Tl₃Sc₂US₆ (#12) by r2SCAN shifted to the HSE06 gap => refractive index n along [010] at λ = 589 nm 2.28, n(589 nm) at 7° from the a axis 2.50, refractive index approximately perpendicular to (001) at a wavelength of 589 nm 2.74
NaBi₂US₆ (#146) by r2SCAN+rVV10 shifted to the HSE06 gap => no(589 nm) 3.13, index of refraction along c at a wavelength of 589 nm 3.07
C₁₁H₁₅Cl₆NO₃ (#4) by r2SCAN+rVV10 shifted to the HSE06 gap => refractive index n along [010] at λ = 589 nm 1.65, refractive index at 589 nm normal to the ab plane 1.67, real part of the refractive index for E ∥ a at 589 nm 1.70
K₄BiPu₃O₁₂ (#139) by r2SCAN shifted to the HSE06 gap => no(589 nm) 2.65, index of refraction along c at a wavelength of 589 nm 2.87
C24H20N2O10Pb2 (P-1) by r2SCAN+rVV10 shifted to the HSE06 gap => index of refraction at 589 nm for light polarized 30° from the c-axis 1.75, index of refraction at 16° to the b-axis for a wavelength of 589 nm 1.89, n(589 nm) at 42° from the a axis 1.94
NaIn2TiBr6 (P-1) by r2SCAN+U+rVV10 shifted to the HSE06 gap => index of refraction at 33° to the b-axis for a wavelength of 589 nm 2.18, n(589 nm) at 18° from the a axis 2.20, index of refraction at 589 nm for light polarized 24° from the c-axis 2.27
Sr₃MgTa₂O₉ (#164) by r2SCAN shifted to the HSE06 gap => no(589 nm) 2.02, index of refraction along c at a wavelength of 589 nm 2.00
Li₃PaV₂Te₆ (#12) by r2SCAN+rVV10 shifted to the HSE06 gap => refractive index at 589 nm normal to the ab plane 3.17, refractive index n along [010] at λ = 589 nm 3.85, real part of the refractive index for E ∥ a at 589 nm 3.85
C₆H₄CaN₂O₅ (#14) by r2SCAN+rVV10 shifted to the HSE06 gap => n(589 nm) at 24° from the a axis 1.54, index of refraction at 589 nm for light polarized 48° from the c-axis 1.81, refractive index n along [010] at λ = 589 nm 1.87
ordered Ba₀.₅Ca₀.₅Se (#129) by r2SCAN+rVV10 shifted to the HSE06 gap => no(589 nm) 2.35, index of refraction along c at a wavelength of 589 nm 2.36
TlAgSnF₆ (#149) by r2SCAN shifted to the HSE06 gap => no(589 nm) 1.56, index of refraction along c at a wavelength of 589 nm 1.55
C₂₀H₁₅FN₂O₂ (#2) by r2SCAN+rVV10 shifted to the HSE06 gap => index of refraction at 22° to the b-axis for a wavelength of 589 nm 1.53, n(589 nm) at 10° from the a axis 2.01, index of refraction at 589 nm for light polarized 24° from the c-axis 2.13
K3Sr2BiO6 (C2/m) by r2SCAN shifted to the HSE06 gap => refractive index at 589 nm normal to the ab plane 1.87, real part of the refractive index for E ∥ a at 589 nm 1.93, refractive index n along [010] at λ = 589 nm 1.93
Na₃CePu₃S₈ (#166) by r2SCAN+rVV10 shifted to the HSE06 gap => no(589 nm) 3.08, index of refraction along c at a wavelength of 589 nm 2.27
KAuNpS₃ (#63) by r2SCAN+rVV10 shifted to the HSE06 gap => real part of the refractive index for E ∥ a at 589 nm 3.12, refractive index n along [010] at λ = 589 nm 2.41, index of refraction along c at a wavelength of 589 nm 3.29
Nb₃TeI₇ (#156) by r2SCAN+rVV10 shifted to the HSE06 gap => no(589 nm) 3.53, index of refraction along c at a wavelength of 589 nm 2.73
Ra₂YMoO₆ (#71) by r2SCAN+U shifted to the HSE06 gap => real part of the refractive index for E ∥ a at 589 nm 2.43, refractive index n along [010] at λ = 589 nm 2.34, index of refraction along c at a wavelength of 589 nm 2.48
Sr₂CaP₄ (#43) by r2SCAN+rVV10 shifted to the HSE06 gap => real part of the refractive index for E ∥ a at 589 nm 4.01, refractive index n along [010] at λ = 589 nm 3.05, index of refraction along c at a wavelength of 589 nm 3.32
BaZnOS (#29) by r2SCAN shifted to the HSE06 gap => real part of the refractive index for E ∥ a at 589 nm 2.14, refractive index n along [010] at λ = 589 nm 2.20, index of refraction along c at a wavelength of 589 nm 2.18
Li2EuYF8 (I-4) by r2SCAN shifted to the HSE06 gap => no(589 nm) 1.45, index of refraction along c at a wavelength of 589 nm 1.46
Nd₅As₂O₁₀Cl (#12) by r2SCAN shifted to the HSE06 gap => index of refraction at 589 nm for light polarized 7° from the c-axis 1.99, refractive index n along [010] at λ = 589 nm 2.05, refractive index at 589 nm nearly parallel to a* 2.07
BaSrBiAt (#160) by r2SCAN shifted to the HSE06 gap+SOC => no(589 nm) 2.78, index of refraction along c at a wavelength of 589 nm 3.21
Na4Se3S (P3m1) by r2SCAN shifted to the HSE06 gap => no(589 nm) 1.95, index of refraction along c at a wavelength of 589 nm 2.81
FrSbO(OH)₄ (#2) by r2SCAN shifted to the HSE06 gap => n(589 nm) at 19° from the a axis 1.65, RI (λ = 589 nm, close to the ac-plane normal) 1.66, index of refraction at 589 nm for light polarized 9° from the c-axis 1.67
Rb5LiSb2 (P63/mmc) by r2SCAN+rVV10 shifted to the HSE06 gap => no(589 nm) 2.96, index of refraction along c at a wavelength of 589 nm 3.64
CeAcN2I (P21/m) by r2SCAN+rVV10 shifted to the HSE06 gap => refractive index at 589 nm nearly parallel to a* 2.38, refractive index n along [010] at λ = 589 nm 2.60, index of refraction at 589 nm for light polarized 6° from the c-axis 2.63
La₃CrN₅ (#140) by r2SCAN shifted to the HSE06 gap => no(589 nm) 3.38, index of refraction along c at a wavelength of 589 nm 3.62
BeO (P63/m) by r2SCAN shifted to the HSE06 gap => no(589 nm) 1.60, index of refraction along c at a wavelength of 589 nm 1.61; vs experimental value: BeO (bromellite (β, hexagonal), P63mc): refractive index = 1.733 (at 589 nm, along c); BeO (hexagonal, P63mc): refractive index = 1.719 (at 589 nm, in the basal plane, 298 K)
BaS2 (C2/c) by r2SCAN+rVV10 shifted to the HSE06 gap => refractive index at 589 nm normal to the ab plane 2.10, refractive index n along [010] at λ = 589 nm 2.20, real part of the refractive index for E ∥ a at 589 nm 2.51
ordered Mg₀.₅Cd₀.₅In₂S₄ (#160) by r2SCAN shifted to the HSE06 gap => no(589 nm) 2.70, index of refraction along c at a wavelength of 589 nm 2.68
Rb2PbCd2Te4 (C2/m) by r2SCAN+rVV10 shifted to the HSE06 gap => index of refraction at 589 nm for light polarized 7° from the c-axis 2.98, refractive index at 589 nm nearly parallel to a* 3.08, refractive index n along [010] at λ = 589 nm 3.09
Lu₂PdO₄ (#64) by r2SCAN shifted to the HSE06 gap => real part of the refractive index for E ∥ a at 589 nm 2.08, refractive index n along [010] at λ = 589 nm 2.66, index of refraction along c at a wavelength of 589 nm 2.66